DFT results

According to r²SCAN, the Cu_Mg defect in chalcopyrite magnesium silicon arsenide (1 of 16 replaced) has a net magnetic moment of the simulation cell (spin only) of 0.968 μ_B and a largest local magnetic moment (spin contribution) of 0.222 μ_B.
At the SG4 level, the Sn_Bi defect (site 1 of 3) in La6SbBi5 (C2/m) (1 of 15 replaced) shows a N(E) within ~0.4 eV of EF of 0.334 states/eV per atom.
At the PBEsol level, the (1 0 0) surface of ordered LaP0.2As0.8 (Immm) (6.5-Å-thick slab) shows a workfunction of 3.3 eV.
According to LDA, GeSeTe (Pmm2) has a B0 of 37 GPa.
According to r²SCAN, Rb6BiAsS8 (P-43m) has an E_f of -1.0 eV/atom.
At the r²SCAN level, Ti6CuAl5 (Cmmm) shows an a of 3.930 Å, a length of lattice vector b of 11.69 Å and a cell length c of 8.192 Å.
At the r²SCAN level, the (10-10) surface of La3PdGa3Ge2 (P-62m) (6.3-Å-thick slab) shows a theoretical Eg of 0.0 eV.
At the r²SCAN level, the (1 0 1) surface of WNi3Zn2 (P4/mmm) (12.9-Å-thick slab) shows a workfunction of 4.5 eV.
According to HSEsol, RaSb2O6 (P-31m) has a theoretical lowest direct bandgap of 4.696 eV.
According to r²SCAN, the V_P[0] defect (site 1 of 2) in Ga3P2As (P63mc) (36 atoms per supercell) has a theoretical HOMO-LUMO gap of 0.000 eV.
According to HSE06, the (11-20) surface of SrLaIr2Ga2 (P-3m1) (8.6 Å film) (remark: doubtful: it includes the strain energy of another functional's geometry) has a surface energy of 1.0 J m-2.
At the MACE-MPA-0 (machine-learned potential) level, SrLa2Sn2 (P4/mbm) (remark: without LO-TO splitting) shows an ω_max(Γ) of 130 cm^-1.
According to r²SCAN, Zr3Pt3Zn2Ga (Amm2) has an average bond length from Zn to its 4 closest atoms of 2.642 Å.
At the PBEsol level, ordered Ba0.5Sr0.5SnN2 (I-4) shows an elastic constant C44 of 44.87 GPa, a Poisson's ratio from the Hill-averaged bulk and shear moduli of 0.346, a polycrystalline longitudinal sound velocity of 4.549 km s⁻¹, a vt (polycrystal) of 2.205 km s⁻¹ and a Debye temperature ΘD from the average sound velocity of 284.2 K.
According to r²SCAN, Zr4Au3In (P4/mmm) has a N(E) within ~0.4 eV of EF of 0.932 states/eV per atom.
According to PBEsol, the Ag_Cr defect in L12 CrPt3 (1 of 8 replaced) has a N(E) within ~0.4 eV of EF of 1.085 states/eV per atom, a spin polarization ratio near the Fermi energy of 54.16 % and a largest local magnetic moment (spin contribution) of 2.714 μ_B.
At the SG4 level, the (1 1 0) surface of Sc2Pd2Ge (C2/c) (9.5-Å-thick slab) (remark: doubtful: it includes the strain energy of another functional's geometry) shows a surface energy of 1.7 J m-2.
According to SevenNet-0 (machine-learned potential), the V_Cu[0] defect (4-fold site) in Ca3Cu3Zn8 (C2/m) (pure-element reservoirs, 28-atom supercell) has a defect formation energy of 0.4 eV.
At the LDA level, the V_N[0] defect (next to 4 Al) in GaAl2N3 (I-4m2) (pure-element reservoirs, 54-atom supercell) (remark: doubtful: it includes the strain energy of another functional's geometry) shows a defect formation energy of 6.3 eV.
According to r²SCAN, the In_Cu defect (site 1 of 2) in kesterite-type Cu2ZnGeTe4 (1 of 10 replaced) has an a of 6.090 Å, a cell length c of 12.11 Å, a ⟨d⟩ from the doped site to its 4 NNs of 2.807 Å and an atomic volume change ΔΩ/Ω0 of 3.231 %.
At the r²SCAN level, the (11-20) surface of V6Mo (R-3) (11.1-Å-thick slab) shows a surface energy of 3.1 J m-2.
According to TM, the He_i[0] defect in RuAgO4 (C2/c) (pure-element reservoirs, 24-atom supercell) (remark: doubtful: it includes the strain energy of another functional's geometry) has a defect formation energy of 0.7 eV.
According to SevenNet-l3i5 (machine-learned potential), Pd5Au4Ag2 (P-1) has an E_f of -0.1 eV/atom.
At the r²SCAN level, vanadium incorporated on the Ge sublattice in GeAs2Te4 (R-3m) (1 of 4 replaced) shows a net magnetic moment of the simulation cell (spin only) of 3 μ_B and a largest local magnetic moment (spin contribution) of 2.534 μ_B.